Simulation summary

| compound | symmetry | functional | N(E) within ~0.2 eV of E_F [states/eV per atom] | average electron speed at the Fermi level [10⁵ m/s] |
|---|---|---|---|---|
| ordered NiGa0.5Al0.5 | Fm-3m | DFT-PBEsol | 0.419 | 7.225 |